{"formula": "monoclinic W4Co4B2AsP", "sg": "No. 6", "xc": "LDA", "remark": "doubtful: it includes the strain energy of another functional's geometry", "ΔE_mix vs. Pmn21 W2Co2BP and Pmn21 W2Co2BAs [meV/atom]": 2.317}